Within HSE06 (relaxed in HSE06), H_i in a-In-Al-Zn-O (In:Al:Zn = 3:1:2) (mean over samples, EF = E_CBM, vs. ½H2) (remark: a learned potential made the glass; the activation energy is too high, to judge by measurements on In-Ga-Zn oxides) is found to have an E_f + Em (lowest formation energy, long-range migration barrier), q = +1 of 0.27 eV.
An O atom (bonded to 1 In and 2 Ga; 2.39 Å from the defect) at an O vacancy holding one H (charge -1; as H on metal; the missing O was bonded to 1 In, 1 Ga and 2 Zn; nearest metals Zn at 1.6 Å, Zn at 1.8 Å, Ga at 2.2 Å, In at 2.3 Å and Zn at 2.6 Å) in non-crystalline In–Ga–Zn oxide with [In]:[Ga]:[Zn] = 1:3:6 was studied in r2SCAN meta-GGA (remark: such values missed their lab check; a learned potential made the glass; it may ionize in a larger cell; metals trap two of the electrons, and in HSE06 such forms are almost never as stable as charge +1), where its oxygen-17 quadrupolar coupling C_Q equals 5.19 MHz and its electric field gradient asymmetry parameter equals 0.48.
Within r2SCAN meta-GGA, interstitial H in amorphous In2O3 (in cells of 150 atoms) (q = -1, d(H–In) = 1.93 Å, 1.97 Å, d_min(H···O) = 2.46 Å) (remark: a learned potential made the glass; this method's wavenumbers just missed their lab check) is found to have a highest harmonic vibrational frequency of H of 1423 cm^-1 and a q_Bader(H) of -0.47 e.
interstitially incorporated Zn in amorphous Zn2SiO4 (in the +2 charge state, mean over the most stable site of each cell) was studied in r2SCAN meta-GGA (remark: a learned potential made the glass), where its Zn Bader charge equals 1.39 e and its net magnetic moment (spin) equals 0.0 Bohr magnetons.
The band of the O-H stretch of weakly hydrogen-bonded OH bonded to Si (one mode per cell) at the reacting site before the step Ge-O-H* + Hf(NMe2)4 → Ge-O-Hf(NMe2)3* + HNMe2 (earlier: GeCl4 binds at O-H and loses Cl as HCl, then H2O replaces the grafted group's Cl with OH, releasing HCl (three times)) on α-cristobalite SiO2(101) with a single-silanol density of 4.9 nm⁻² (supercell cross-section 1.6 nm²) was studied in GGA-PBEsol, where its mean internuclear distance r of the bonds taking part in the stretch equals 0.977 angstrom.
Within HSE06 on r2SCAN geometries, an In atom (neighbours O at 1.98, 1.99, 2.08 and 2.10 Å; nearest metal In at 3.20 Å; 5.45 Å from the defect) at an O vacancy holding one H (charge 0; as H on metal; the missing O was bonded to 2 In and 1 Ga; nearest metals Ga at 2.1 Å, In at 2.4 Å, In at 2.8 Å, In at 3.2 Å and In at 3.5 Å) in non-crystalline In–Ga–Zn oxide with [In]:[Ga]:[Zn] = 10:1:1 (remark: not checked against measurements; a learned potential made the glass; it may ionize in a larger cell; this method's Ga and In couplings were 30 to 70% too small in two measured radicals; the isotropic part lacks core polarization; this form is never the stable one in HSE06) is found to have a ¹¹⁵In isotropic hyperfine coupling constant of 105 MHz, a principal value of A(¹¹⁵In) with the smallest magnitude of 102 MHz, an intermediate-magnitude principal value of the ¹¹⁵In hyperfine tensor of 103 MHz and a ¹¹⁵In hyperfine coupling tensor principal component (largest in magnitude) of 110 MHz.
Within PBEsol on r2SCAN geometries, the recoil ejection of H from the surface of (110)-oriented Si slab with one Si-H bond per top atom, to which 4.8 HCl per nm² is then added (hydrogen at a depth of 0.81 Å from the slab's highest atom, attached through 1 H–Si bond, recoiling perpendicularly outward, 0 K, 1.25 nm² cell) (remark: the same calculation in r2SCAN missed its lab check on differences between elements' cohesive energies) is found to have an energy cost of removing a neutral hydrogen atom with all atomic positions fixed of 3.80 eV.
one Os adatom on pristine θ-TaN(0001) with Ta termination was studied in rev-vdW-DF2, where its minimum adatom–Ta distance in the ground-state adsorption geometry equals 2.49 angstrom, its adatom height at the lowest-energy site, relative to the outermost atom of the clean surface equals 1.85 angstrom, its Bader charge at the preferred adsorption site equals -0.96 e and its magnitude of the adatom's Hirshfeld magnetic moment (spin only) at the lowest-energy site equals 0.00 Bohr magnetons.
gaseous B(allyl)Me2 (name: (allyl)dimethylborane) was studied in binary-encounter-Bethe (BEB) theory on G0W0 levels//ωB97X-D3(BJ) (remark: not checked against measurements), where its total EI cross section (70 eV) equals 16.7 Å², its total EI cross section (100 eV) equals 16.1 Å², its total EI cross section (200 eV) equals 12.5 Å², its total EI cross section (500 eV) equals 7.26 Å² and its total EI cross section (1000 eV) equals 4.37 Å².
The vacancy–Ti complex (V_O–Ti_Mg) in rock-salt MgO (spin-1/2 center with charge +1 and roughly C_2v symmetry) was studied in r2SCAN on HSE06 geometries, where its net spin magnetization summed over all Mg sites equals 0.01 electrons, its net spin magnetization summed over all O sites equals 0.09 electrons and its net spin magnetization summed over all Ti sites equals 0.91 electrons.
The Y–Si complex (Y_Hf–Si_Hf) in monoclinic HfO2 (charge 0, spin 1/2, about C1 symmetry, nucleus: Y with 7 O at 2.14 to 2.77 Å, part of the defect, 4.58 Å from the atom with the most spin) was studied in DD-PBE0 on HSE06 geometries (remark: a lower, rearranged state exists), where its net unpaired spin inside the atomic Voronoi polyhedron equals 0.003 electrons.
An In atom (with a share of the trapped electrons; neighbours O at 2.14, 2.21, 2.22 and 2.36 Å; H at 1.96 Å; nearest metal Zn at 2.80 Å; 1.93 Å from the defect) at an O vacancy with one H 2.2 Å away (charge -1; as H on metal; the missing O was bonded to 2 In and 1 Ga; the metals nearest to the vacant site are In at 1.4 Å, In at 1.9 Å, Ga at 2.9 Å, Zn at 3.0 Å and Ga at 3.1 Å) in InGaZnO4 (amorphous, low density, 5.53 g/cm³) was studied in r2SCAN meta-GGA (remark: a learned potential made the glass; it may ionize in a larger cell; metals trap two of the electrons, and in HSE06 such forms are almost never as stable as charge +1), where its s-electron gain inside the atomic sphere vs. the same atom with no defect equals 0.06.